{"formula": "cubic SnK₂Br₆", "case": "ε_biax = -1.5% in the (110) plane", "xc": "DFT-PBE", "energy difference ΔE with respect to the unstrained lattice [meV atom⁻¹]": 0.986, "average of the two in-plane principal stresses (tension taken as positive) [GPa]": -0.303}
{"formula": "ZrTiSnSe6", "case": "sheet, +2.4% biaxial strain in its plane", "xc": "DFT-PBEsol", "calculated band gap [eV]": 0.34}
{"formula": "CdCl₂", "case": "two-dimensional crystal, isotropic in-plane strain of +0.8%", "xc": "DFT-HSE06", "ionisation energy [eV]": 8.88}
{"formula": "Pd₅Co₂Fe₃", "sg": "C2/m", "xc": "SevenNet-l3i5 (machine-learned potential)", "enthalpy of formation [eV per atom]": -0.06}
{"formula": "hcp Ag", "sg": "P6₃/mmc", "case": "-3.6% equibiaxial strain in (0001), other strain components zero", "xc": "PET-OMAD-S (machine-learned potential)", "energy difference ΔE with respect to the unstrained lattice [meV atom⁻¹]": 43.10, "average of the two in-plane principal stresses (tension taken as positive) [GPa]": -12.84}
{"formula": "Ni₅GdGe", "sg": "P6₃/mmc", "xc": "PBE+U", "magnetic moment [μB per atom]": 0.96}
{"formula": "nitratine (NaNO₃)", "case": "pressure: 6 GPa", "xc": "HSE06@PBE", "calculated band gap [eV]": 5.24}
{"formula": "SnZnCl₆", "sg": "R3̄", "xc": "DFT-PBE", "C33 [GPa]": 60.85, "C44 [GPa]": 15.96, "νH": 0.254, "longitudinal sound velocity vl (polycrystalline) [km s⁻¹]": 3.552, "shear sound speed (polycrystalline) [km s⁻¹]": 2.039, "Debye temperature ΘD from the average sound velocity [K]": 232.3}